{"compound": "ZrCuZn5", "space_group": "P4/mmm", "system": "(100) surface", "method": "r2SCAN", "specific surface energy [J m-2]": 1.45}
{"compound": "CdAlBiTe", "space_group": "R3m", "system": "(01-15) surface plane", "method": "r2SCAN", "remark": "may be polar", "specific surface energy [J m-2]": 0.46}
{"compound": "Ho3Te2", "space_group": "Pnma", "system": "(001) surface plane", "method": "r2SCAN", "specific surface energy [J m-2]": 0.79}
{"compound": "CdZn4S5", "space_group": "Cmc21", "system": "(110) surface plane", "method": "r2SCAN", "specific surface energy [J m-2]": 0.48}
{"compound": "Sr3Ir", "space_group": "Pnma", "system": "(010) surface", "method": "vdW-DF-cx", "specific surface energy [J m-2]": 0.47}
{"compound": "W6Fe7", "space_group": "R-3m", "system": "(20-25) surface", "method": "r2SCAN", "specific surface energy [J m-2]": 3.07}
{"compound": "Bi3InS6", "space_group": "P21/m", "system": "(201) surface plane", "method": "r2SCAN", "specific surface energy [J m-2]": 0.25}
{"compound": "Nd2Co3Al9", "space_group": "Cmcm", "system": "(111) surface plane, no spin", "method": "r2SCAN", "specific surface energy [J m-2]": 1.71}
{"compound": "PdZnIn", "space_group": "Pnma", "system": "(112) surface", "method": "r2SCAN", "specific surface energy [J m-2]": 0.95}
{"compound": "Y2Co2Si2C", "space_group": "C2/m", "system": "(20-3) surface plane", "method": "r2SCAN", "specific surface energy [J m-2]": 1.83}
{"compound": "mercury indium sulfide thiospinel", "system": "(110) surface plane", "method": "r²SCAN+rVV10", "remark": "may be polar", "specific surface energy [J m-2]": 0.63}
{"compound": "In2GeTe", "space_group": "I-42d", "system": "(001) surface plane", "method": "r2SCAN", "specific surface energy [J m-2]": 0.60}
{"compound": "YSc2Mg2", "space_group": "Cmcm", "system": "(011) surface", "method": "PBEsol", "specific surface energy [J m-2]": 1.17}
{"compound": "Sb3AsTe6", "space_group": "P21/m", "system": "(10-3) surface", "method": "r²SCAN+D4", "specific surface energy [J m-2]": 0.18}
{"compound": "Sr2Cu2HfSe5", "space_group": "C2/m", "system": "(10-1) surface plane", "method": "r²SCAN+rVV10", "specific surface energy [J m-2]": 0.42}
{"compound": "GeSi7O16", "space_group": "P3121", "system": "(10-11) surface plane", "method": "r2SCAN", "remark": "may be polar", "specific surface energy [J m-2]": 2.15}
{"compound": "Fe3Co2", "space_group": "R-3m", "system": "(11-20) surface plane", "method": "r2SCAN", "specific surface energy [J m-2]": 2.64}
{"compound": "CdGaSbSe", "space_group": "Pca21", "system": "(110) surface plane", "method": "r²SCAN+rVV10", "specific surface energy [J m-2]": 0.50}
{"compound": "Sr4MnTi3O12", "space_group": "Im-3m", "system": "(100) surface plane", "method": "r2SCAN", "specific surface energy [J m-2]": 1.28}
{"compound": "Cr5B3", "space_group": "I4/mcm", "system": "(105) surface plane, no spin", "method": "r2SCAN", "specific surface energy [J m-2]": 3.88}
{"compound": "LiRhGa2", "space_group": "Fm-3m", "system": "(221) surface plane", "method": "r2SCAN", "specific surface energy [J m-2]": 1.04}
{"compound": "TiMoIr6", "space_group": "Fm-3m", "system": "(111) surface plane", "method": "r2SCAN", "specific surface energy [J m-2]": 2.74}
{"compound": "Hf2CoAl3", "space_group": "P63/mmc", "system": "(21-30) surface", "method": "r2SCAN", "specific surface energy [J m-2]": 2.06}
{"compound": "CaZn7O8", "space_group": "P3m1", "system": "(11-20) surface plane", "method": "r2SCAN", "specific surface energy [J m-2]": 0.93}
{"compound": "orthorhombic ditungsten carbide", "system": "(102) surface plane", "method": "PBEsol", "specific surface energy [J m-2]": 3.01}
{"compound": "SbSiTe3", "space_group": "R-3", "system": "(0001) surface plane", "method": "r2SCAN", "specific surface energy [J m-2]": 0.04}
{"compound": "L12 ScRh3", "system": "(221) surface plane", "method": "r²SCAN+rVV10", "specific surface energy [J m-2]": 2.52}
{"compound": "Tl3GdBr6", "space_group": "C2", "system": "(110) surface plane", "method": "r²SCAN+rVV10", "specific surface energy [J m-2]": 0.17}
{"compound": "ZnIn16Ge7Te32", "space_group": "I-4", "system": "(123) surface plane", "method": "r2SCAN", "remark": "perhaps lowered by a distortion", "specific surface energy [J m-2]": 0.24}
{"compound": "SrZnBi2", "space_group": "I4/mmm", "system": "(107) surface plane", "method": "PBEsol", "specific surface energy [J m-2]": 0.53}
{"compound": "Cs24Pr7ScO24", "space_group": "Cm", "system": "(31-2) surface plane", "method": "r2SCAN", "specific surface energy [J m-2]": 0.22}
{"compound": "Sc2Co5GaB2", "space_group": "P4/mbm", "system": "(111) surface plane, no spin", "method": "PBEsol", "specific surface energy [J m-2]": 2.75}